Computed values

According to r²SCAN, an As-site vacancy near the interface of Al2O3 atop As-terminated In0.5Ga0.5As(001) (d = 3.8 Å from interface 1 on the In0.5Ga0.5As side, upper In0.5Ga0.5As (001) face with As termination contacting Al2O3, 2×Ga + 2×In coordination) (remark: one site in one model; shallow levels aren't counted; includes a wider rearrangement of the stack) has a stable charge across the gap of In0.5Ga0.5As of 1 e.